Computed values

ordered Ge$_{0.5}$Si$_{0.5}$O$_2$ (I-4), +1.2% equibiaxial strain in (110)
functional: revTPSS
computed smallest direct gap: 5.157 eV

silver aluminate (R3m)
functional: r2SCAN
computed smallest direct gap: 2.029 eV

Ga$_2$AlAs$_3$ (P3m1)
functional: LDA
computed smallest direct gap: 0.649 eV

rhombohedral SbI3 (R-3)
functional: GW (G0W0 from PBE)
computed smallest direct gap: 2.746 eV
lab value: band gap = 2.3 eV